Computed values

CoCu5Al4 (C2/m)
functional: DFT (PBEsol)
DOS within ~0.2 eV of E<sub>F</sub>: 0.500 states/eV per atom
spin polarization P close to the Fermi level: -22.53 %
G<sub>Hill</sub>: 65.97 GPa
VRH Young's modulus: 169.9 GPa
maximum atom-resolved spin moment: 0.592 Bohr magnetons
isotropic Poisson ratio (VRH): 0.288

YPdNiIn, (110) thin film, thickness of about 9 Å, with substitution of the outermost In by Tl
functional: DFT (PBEsol)
DOS within ~0.2 eV of E<sub>F</sub>: 0.590 states/eV per atom

RhPd5 (P4/mmm), (110) surface, 5.8 Å film
functional: hybrid DFT (HSE06)
remark: doubtful
DOS within ~0.2 eV of E<sub>F</sub>: 0.972 states/eV per atom

ordered Zr<sub>0.5</sub>Ti<sub>0.5</sub>Si<sub>2</sub> (Pmma), (100) facet, film thickness 3.6 Å
functional: r²SCAN+D3(BJ)
remark: doubtful
DOS within ~0.2 eV of E<sub>F</sub>: 0.459 states/eV per atom

CaNiO3 (I4/mcm), (100) surface, 5.0 Å film
functional: DFT (PBEsol)
DOS within ~0.2 eV of E<sub>F</sub>: 0.887 states/eV per atom
maximum atom-resolved spin moment: 0.000 Bohr magnetons

Ag<sub>3</sub>ZnIn<sub>3</sub> (P6<sub>3</sub>/mmc), (0001) facet, film thickness 4.5 Å
functional: hybrid DFT (HSE06)
remark: doubtful
DOS within ~0.2 eV of E<sub>F</sub>: 0.454 states/eV per atom

Pd<sub>8</sub>CuGe<sub>2</sub> (Immm), (001) facet, film thickness 17.2 Å
functional: DFT (r2SCAN)
DOS within ~0.2 eV of E<sub>F</sub>: 0.440 states/eV per atom

Ti8Zn (I4/mmm), (100) surface, 8.6 Å film
functional: vdW-DF2
DOS within ~0.2 eV of E<sub>F</sub>: 1.569 states/eV per atom

CaMgBi, (100) thin film, thickness ≈ 9 Å, indices referred to the ordered cell, Sr substituted for the outermost Ca
functional: rMS-RPBEl
DOS within ~0.2 eV of E<sub>F</sub>: 0.370 states/eV per atom

La<sub>2</sub>NiAu<sub>2</sub> (C2/m), (010) facet, film thickness 6.0 Å
functional: r²SCAN+rVV10
DOS within ~0.2 eV of E<sub>F</sub>: 0.757 states/eV per atom

Ru3Ir (P63/mmc), (0001) surface, 8.6 Å film
functional: HISS
DOS within ~0.2 eV of E<sub>F</sub>: 0.678 states/eV per atom

MnNi2, (001) film, about 11 Å thick ({100} on the underlying cubic axes), with Fe for the outermost Mn
functional: DFT (PBEsol)
DOS within ~0.2 eV of E<sub>F</sub>: 0.843 states/eV per atom
spin polarization P close to the Fermi level: -16.15 %
maximum atom-resolved spin moment: 3.194 Bohr magnetons

Ru<sub>3</sub>Ga<sub>2</sub>Al (Cmmm), (010) facet, film thickness 6.3 Å
functional: hybrid DFT (HSE06)
DOS within ~0.2 eV of E<sub>F</sub>: 0.667 states/eV per atom

YSc<sub>2</sub>S<sub>3</sub> (P-3m1)
functional: DFT-LDA
DOS within ~0.2 eV of E<sub>F</sub>: 0.483 states/eV per atom

Sc<sub>4</sub>Pd<sub>5</sub>Ag (P4/mmm)
functional: hybrid DFT (HSE06)
DOS within ~0.2 eV of E<sub>F</sub>: 0.445 states/eV per atom

HfTaNb (P3m1), (11-20) facet, film thickness 9.4 Å
functional: DFT (r2SCAN)
DOS within ~0.2 eV of E<sub>F</sub>: 1.275 states/eV per atom

Mn<sub>4</sub>CuS<sub>8</sub> (F-43m), (001) facet, film thickness 13.8 Å
functional: WC
remark: not the ground state
DOS within ~0.2 eV of E<sub>F</sub>: 0.378 states/eV per atom
spin polarization P close to the Fermi level: -18.68 %
maximum atom-resolved spin moment: 3.450 Bohr magnetons

Heusler YCu2In (Fm-3m), (110) surface, 9.2 Å film
functional: DFT (r2SCAN)
remark: doubtful: the cells may differ in a second way, such as a distortion that only some of them made, so their differences needn't come from the stated change
DOS within ~0.2 eV of E<sub>F</sub>: 0.535 states/eV per atom

Hf<sub>2</sub>Te<sub>3</sub> (P2<sub>1</sub>/m), (010) facet, film thickness 9.7 Å
functional: DFT (r2SCAN)
DOS within ~0.2 eV of E<sub>F</sub>: 0.382 states/eV per atom

TiNiGeSi (Pmn21), (100) surface, 3.8 Å film
functional: DFT (r2SCAN)
DOS within ~0.2 eV of E<sub>F</sub>: 0.528 states/eV per atom

Pt<sub>2</sub>GeBi (Pbcm), (010) facet, film thickness 3.6 Å
functional: hybrid DFT (HSE06)
DOS within ~0.2 eV of E<sub>F</sub>: 0.463 states/eV per atom

WCr<sub>3</sub>Al<sub>2</sub>C<sub>2</sub> (P3m1)
functional: DFT (PBEsol)
DOS within ~0.2 eV of E<sub>F</sub>: 0.779 states/eV per atom
G<sub>Hill</sub>: 139.6 GPa
VRH Young's modulus: 342.2 GPa
single-crystal elastic constant C11: 391.8 GPa
single-crystal elastic constant C12: 100.3 GPa
single-crystal elastic constant C13: 128.2 GPa

PuSb (Fm-3m), (001) facet, film thickness 12.3 Å
functional: DFT (r2SCAN)
remark: doubtful: the cell isn't fully relaxed
DOS within ~0.2 eV of E<sub>F</sub>: 1.423 states/eV per atom
spin polarization P close to the Fermi level: 94.75 %
maximum atom-resolved spin moment: 4.996 Bohr magnetons

Y<sub>3</sub>PtIn<sub>3</sub>Sn<sub>2</sub>, (10-10) thin film, thickness ≈ 13 Å, indices referred to the ordered cell
functional: DFT (PBEsol)
DOS within ~0.2 eV of E<sub>F</sub>: 0.380 states/eV per atom